With r2SCAN+D4, we obtain for C5H5FBrN (P21/m, monoclinic) (at p = 6 GPa) a theoretical smallest direct gap of 2.454 eV.